Calculations on LiScIrSb (F-43m) with RPA@r2SCAN yield a heat of formation of -0.84 eV per atom.
Calculations on TaNbRu (I4mm, no. 107) with mBEEF yield a heat of formation of -0.27 eV per atom.
Calculations on ordered Pt$_5$Si$_{0.5}$Ge$_{0.5}$ (P$\bar{1}$, no. 2) with DFT-r2SCAN yield a heat of formation of -0.21 eV per atom.
Calculations on YCu2Ga2 (I4/mmm) with N12 yield a heat of formation of -0.46 eV per atom.
With DFT-HSE06, we obtain for ordered K$_{0.5}$Na$_{0.5}$InBr$_2$ (P2/m, no. 10) a heat of formation of -1.27 eV per atom.
Calculations on VCo (Cmmm, no. 65) with DFT-PBEsol yield a heat of formation of -0.16 eV per atom.
With SevenNet-0 (machine-learned potential), we obtain for Cu$_2$ZnGeTe$_4$ (I$\bar{4}$2m, no. 121) a heat of formation of -0.22 eV per atom.
With DFT-HSE06, we obtain for TaHf4VC3 (P3m1) (remark: doubtful: it includes the strain energy of another functional's geometry) a heat of formation of -0.62 eV per atom.